Within v2-sregTM, BaSr2ZnSb2O in I4mm is found to have a density of states within about 0.2 eV of the Fermi level of 0.366 states/eV per atom. Within optB88-vdW, MoPtAl in Cmmm is found to have a density of states within about 0.2 eV of the Fermi level of 0.483 states/eV per atom. CO2 in P42/mnm (at 2 GPa) was studied in HSE06+D3 (remark: doubtful: two programs disagree under rVV10), where its change in volume equals -14.91 %. Na2InBiI6 in R3 was studied in PET-OMat-S (machine-learned potential) (remark: without LO-TO splitting), where its top optical phonon equals 126 cm⁻¹.